DFT results

r²SCAN gives Ga$_7$BAs$_4$Sb$_4$ (Amm2, no. 38) a formation energy from the elements of -0.22 eV atom⁻¹.

r²SCAN gives the (11-20) surface of CaZnSbH (R-3m) (6.5 Å film) an electron affinity χ of 3.42 eV.

r²SCAN predicts that Zr$_2$V$_2$CuAg$_3$Ga$_8$ (Fmm2, no. 42) has an avg. distance from Ag to its 12 NNs of 2.834 Å.

HSE06 predicts that neutral interstitial aluminum in ordered In$_{0.8}$Al$_{0.2}$N (Cm, no. 8) (cell size N$_{atoms}$ = 30) has a calculated widest band gap in the vicinity of the Fermi level of 0.750 eV and a calculated highest occupied to lowest unoccupied eigenvalue gap of 0.000 eV.